Formula; Case; Theory; Remark; Average cation charge from Bader analysis in cation layer 7 [e]; Average cation charge from Bader analysis in cation layer 8 [e]
short-circuited TiN(111)/Hf0.5Zr0.5O2(001)/TiN(111) capacitor with a polar Pca2_1 film and Ti-terminated electrodes; 8 cation planes thick, ordered alloy, rock-salt TiN strained to fit the film, abrupt single-domain model, polarization counted from cubic fluorite, with 1/2 N added for each outermost cation at its top interface, polarized toward the top interface, planes counted from the interface that the polarization points away from; r2SCAN+rVV10; not checked against measurements; 2.61; 2.27
a shorted capacitor of polar (Pca21) Hf0.5Zr0.5O2 (001) between Mo(110) electrodes; 8 cation planes thick, ordered alloy, bcc Mo strained to fit the film, abrupt single-domain model, polarization counted from cubic fluorite, with 1/2 O added and 1/2 H added for each outermost cation at its top interface, polarized away from the top interface, planes counted from the interface that the polarization points away from; r2SCAN+rVV10; not checked against measurements; 2.66; 2.27
a shorted capacitor of polar (Pca21) Hf0.5Zr0.5O2 (001) between W(110) electrodes; 8 cation planes thick, ordered alloy, bcc W strained to fit the film, abrupt single-domain model, polarization counted from cubic fluorite, with Ti in place of all the outermost cations at its top interface, polarized toward the top interface, planes counted from the interface that the polarization points away from; r2SCAN+rVV10; not checked against measurements; 2.66; 1.94